{"compound": "Ag interstitial in carbon-doped oxide (SiCOH) with CH3:Si = 2:3", "system": "defect charge 0, ensemble average over cells", "method": "r²SCAN", "remark": "not checked against measurements; the glass is a bond-switching model", "energy barrier to migrate 10 Å from the most stable site [eV]": 0.30}
{"compound": "amorphous In-Ga oxide (In:Ga = 1:5)", "system": "O atom (bonded to 3 Ga; 2.56 Å from the defect) at an O vacancy holding one H (charge -1; as H on metal; the missing O was bonded to 3 Ga; nearest metals Ga at 1.8 Å, Ga at 1.8 Å, Ga at 2.0 Å, Ga at 3.3 Å and Ga at 3.6 Å)", "method": "r²SCAN", "remark": "not checked against measurements; a learned potential made the glass; metals trap two of the electrons, and in HSE06 such forms are almost never as stable as charge +1; without the cell's charged background, about 0.2 eV higher per unit of positive charge; with the core hole its sign may differ", "initial-state oxygen 1s core-electron binding energy minus its mean value in the film without defects [eV]": 0.10, "defect-induced initial-state shift in the O 1s binding energy of the same atom [eV]": -0.11}
{"compound": "amorphous indium gallium zinc oxide with an atomic ratio of In:Ga:Zn = 1:4:1", "system": "O atom (bonded to 3 Ga; 2.59 Å from the defect) at interstitial H (charge -1; as a hydroxyl; nearest metals Ga at 2.4 Å, In at 2.7 Å, Ga at 3.0 Å, Ga at 3.3 Å and Ga at 3.4 Å)", "method": "r²SCAN", "remark": "not checked against measurements; a learned potential made the glass; metals trap two of the electrons, and in HSE06 such forms are almost never as stable as charge +1; includes a lasting rearrangement of the glass; without the cell's charged background, about 0.2 eV higher per unit of positive charge; with the core hole its sign may differ", "initial-state oxygen 1s core-electron binding energy minus its mean value in the film without defects [eV]": -0.23, "defect-induced initial-state shift in the O 1s binding energy of the same atom [eV]": 0.12}
{"compound": "amorphous indium gallium zinc oxide with an atomic ratio of In:Ga:Zn = 1:2:1", "system": "Ga atom (bonded to 4 O; to 5 O without the defect; 2.50 Å from the defect) at an O vacancy holding two H (charge +2; as one H on metal and a hydroxyl; the missing O was bonded to 2 In, 1 Ga and 1 Zn; nearest metals Zn at 2.0 Å, In at 2.2 Å, In at 2.3 Å, Ga at 2.5 Å and In at 3.4 Å)", "method": "LAK on r2SCAN geometries", "remark": "such values missed their lab check; a learned potential made the glass", "⁷¹Ga NMR quadrupolar coupling parameter C_Q [MHz]": 13.5}
{"compound": "heavily cadmium-doped 3C-SiC (F-43m, doping concentration 3.0×10²¹ cm⁻³, 6.25% Si-site substitution)", "system": "neutral dopants on a regular lattice, r2SCAN cell of the dopant-free crystal, SOC off", "method": "LAK on r2SCAN geometries", "remark": "not checked against measurements; its carriers are neither clearly free nor bound; the valence band edge is ill-defined", "doping-induced valence-band-edge shift ΔEv for the lowest split component (majority spin) [eV]": -0.593, "spectral weight carried by the lowest level split from the top of the valence band, for majority spin [%]": 40, "doping-induced energy shift of the second-lowest VBM sublevel, majority spin [eV]": 0.352, "spectral weight of the next-to-lowest majority-spin level formed by the splitting of the top of the valence band [%]": 50}
{"compound": "Se-site-doped 2H-WSe2 (P63/mmc) with an atomic ratio Ge/(Se + Ge) of 2.08% (6.7×10²⁰ cm⁻³)", "system": "bulk layered host at its undoped r2SCAN+rVV10 lattice constants, regularly spaced neutral dopants, without spin-orbit effects", "method": "r2SCAN on r2SCAN+rVV10 geometries", "remark": "not checked against measurements; the valence band edge is ill-defined", "calculated mean energy of the in-gap dopant band (VBM = 0) [eV]": 0.42, "calculated lower edge of the impurity band (IB) in the bandgap relative to EV [eV]": 0.36, "calculated in-gap impurity band top (VBM = 0) [eV]": 0.55, "occupied fraction of the impurity-derived gap states [%]": 0.0, "Ge character of the in-gap impurity band [%]": 31, "weight on the first coordination shell of Ge of the impurity band (IB) within the bandgap [%]": 24}
{"compound": "clean Ir(111)", "system": "band of the bend of SiH bonded to three Ir (the lower in wavenumber of 2 such; one mode per cell) at the reacting site after the step SiH2Cl* → SiH2* + Cl* (earlier: SiH2Cl2 dissociates at its bond to Cl), computational cell 1.0 nm² in area", "method": "rev-vdW-DF2", "remark": "not checked against measurements; one H had left the Si atom beforehand, which the equation doesn't show; the product may have lower forms", "surface-normal component of the infrared intensity per cell [km/mol]": 0.0}
{"compound": "the reaction CH3CH(CH3)OH* → CH3CH(CH3)O* + H* on Ru(0001) precovered with 1.9 (Cp) per nm²", "system": "1.59 nm² cell", "method": "rev-vdW-DF2", "r(O···H) of the scissile bond in the transition structure [Å]": 1.41, "absolute value of the transition-state imaginary frequency, frozen slab [cm-1]": 1173, "net QTAIM charge on the adsorbate in the transition state [e]": -0.40, "zero-point vibrational energy correction to the forward reaction barrier [eV]": -0.23}